DFT results

Crystal, Space group, Case, Functional, Remark, Result
Ba2CuP2, Cmc21, +3% shear strain between [100] and [001], optB88-vdW, -, density of states N(E) averaged over approximately E_F ± 0.2 eV 0.615 states/eV per atom
InIr7, Fm-3m, -, SG4, doubtful, density of states N(E) averaged over approximately E_F ± 0.2 eV 0.757 states/eV per atom
TiTe, P-6m2, -, optB88-vdW, -, density of states N(E) averaged over approximately E_F ± 0.2 eV 0.369 states/eV per atom; average electron speed at the Fermi level 1.884 10⁵ m/s
MgSc3Se, Cmcm, -, optB86b-vdW, "doubtful: the average over energy may be far from the value at the Fermi level itself, and can even change the other way", density of states N(E) averaged over approximately E_F ± 0.2 eV 0.942 states/eV per atom
Nb3Ni4, I4/mmm, -, r²SCAN, -, density of states N(E) averaged over approximately E_F ± 0.2 eV 0.605 states/eV per atom
Cu8V, I4/mmm, +4.5% uniaxial strain along [001], PBEsol, not the ground state, "density of states N(E) averaged over approximately E_F ± 0.2 eV 0.674 states/eV per atom; spin polarization near E_F 38.69 %; largest on-site spin moment 1.687 μB; strain energy 5.143 meV atom⁻¹; uniaxial stress (+ tensile, − compressive) 3.726 GPa"
CuPdV2, P4/mmm, +3% shear strain between [001] and [110], HSE06, -, density of states N(E) averaged over approximately E_F ± 0.2 eV 0.599 states/eV per atom; average electron speed at the Fermi level 4.240 10⁵ m/s; strain energy 4.218 meV atom⁻¹; shear stress σ_s 3.413 GPa
AlCo2, Fd-3m, -, WC, -, density of states N(E) averaged over approximately E_F ± 0.2 eV 1.263 states/eV per atom; spin polarization near E_F -59.84 %; largest on-site spin moment 1.299 μB
As3CsMg2Pb2, Pmmm, on the lattice of CsMg2Cd2As3, revTPSS, -, density of states N(E) averaged over approximately E_F ± 0.2 eV 0.165 states/eV per atom
CrNiAl2, P4/mmm, -, MS0, -, density of states N(E) averaged over approximately E_F ± 0.2 eV 0.386 states/eV per atom; average electron speed at the Fermi level 5.028 10⁵ m/s; spin polarization near E_F -31.45 %; largest on-site spin moment 2.370 μB
SnTi3, Pmmn, +2% uniaxial strain along [001], r²SCAN, -, "density of states N(E) averaged over approximately E_F ± 0.2 eV 1.053 states/eV per atom; strain energy 3.580 meV atom⁻¹; uniaxial stress (+ tensile, − compressive) 3.401 GPa"
Sr2PtCoSi2, P-4m2, +1.6% biaxial strain in the (001) plane, LDA, -, "density of states N(E) averaged over approximately E_F ± 0.2 eV 0.643 states/eV per atom; average in-plane normal stress (+ tensile, − compressive) 1.386 GPa"
Pu, Fddd, +1.2% biaxial strain in the (010) plane, revTPSS, -, density of states N(E) averaged over approximately E_F ± 0.2 eV 2.108 states/eV per atom; average electron speed at the Fermi level 2.434 10⁵ m/s
CuNi2Sb, P4/mmm, -, LDA, -, density of states N(E) averaged over approximately E_F ± 0.2 eV 0.716 states/eV per atom; average electron speed at the Fermi level 4.055 10⁵ m/s
Ir3Ru2, I4/mmm, -, PBEsol, -, density of states N(E) averaged over approximately E_F ± 0.2 eV 0.844 states/eV per atom
Ni7Rh, Fm-3m, -, v2-sregTM, -, density of states N(E) averaged over approximately E_F ± 0.2 eV 1.327 states/eV per atom; spin polarization near E_F -68.48 %; largest on-site spin moment 0.819 μB
C4Ge3Sn3, R3m, -, r²SCAN, -, density of states N(E) averaged over approximately E_F ± 0.2 eV 0.256 states/eV per atom
NiPb2Sr, Cmcm, at 3 GPa, TM, -, density of states N(E) averaged over approximately E_F ± 0.2 eV 0.575 states/eV per atom
Au2LaPt, C2/c, +1.6% uniaxial strain along [100], PBEsol, -, "density of states N(E) averaged over approximately E_F ± 0.2 eV 0.434 states/eV per atom; strain energy 1.274 meV atom⁻¹; uniaxial stress (+ tensile, − compressive) 1.198 GPa"
Mg5Zn, Amm2, +2% biaxial strain in the (100) plane, LDA, -, density of states N(E) averaged over approximately E_F ± 0.2 eV 0.354 states/eV per atom
NiGe2, C2/m, "+3% uniaxial strain along [100], other dimensions held", PBEsol, -, "density of states N(E) averaged over approximately E_F ± 0.2 eV 0.365 states/eV per atom; strain energy 7.669 meV atom⁻¹; uniaxial stress (+ tensile, − compressive) 5.395 GPa"
CrNb3, C2/m, -, r²SCAN-L, -, density of states N(E) averaged over approximately E_F ± 0.2 eV 1.036 states/eV per atom; average electron speed at the Fermi level 4.022 10⁵ m/s
Mo2N2SiTi, P4mm, -, r²SCAN, -, density of states N(E) averaged over approximately E_F ± 0.2 eV 0.845 states/eV per atom
ScCr2Ge2, I4/mmm, "-1.5% biaxial strain in the (001) plane, other dimensions held", HSEsol, -, "density of states N(E) averaged over approximately E_F ± 0.2 eV 0.253 states/eV per atom; largest on-site spin moment 3.404 μB; strain energy 5.297 meV atom⁻¹; average in-plane normal stress (+ tensile, − compressive) -3.518 GPa"
MoRh6Ga, P4/mmm, -, r²SCAN+SOC, -, density of states N(E) averaged over approximately E_F ± 0.2 eV 0.614 states/eV per atom
As2MoTi, Pmc21, -, PBEsol, -, density of states N(E) averaged over approximately E_F ± 0.2 eV 0.434 states/eV per atom
Pd2Si, P-62m, +0.75% uniaxial strain along [11-20], PBEsol, -, "density of states N(E) averaged over approximately E_F ± 0.2 eV 0.204 states/eV per atom; strain energy 0.266 meV atom⁻¹; uniaxial stress (+ tensile, − compressive) 0.802 GPa"
Hg2Sb2Zn, P3m1, -0.5% biaxial strain in the (0001) plane, HSE06, -, density of states N(E) averaged over approximately E_F ± 0.2 eV 0.326 states/eV per atom
face-centered cubic W, -, -, TPSS, -, density of states N(E) averaged over approximately E_F ± 0.2 eV 1.308 states/eV per atom; average electron speed at the Fermi level 4.723 10⁵ m/s
Ca2Sb2Zn, C2/m, -, N12, -, density of states N(E) averaged over approximately E_F ± 0.2 eV 0.218 states/eV per atom
CrMoO3, R-3c, -, r²SCAN, -, density of states N(E) averaged over approximately E_F ± 0.2 eV 0.294 states/eV per atom; spin polarization near E_F 99.98 %; largest on-site spin moment 3.602 μB
AsCoPd, P4/nmm, -, WC, -, density of states N(E) averaged over approximately E_F ± 0.2 eV 0.219 states/eV per atom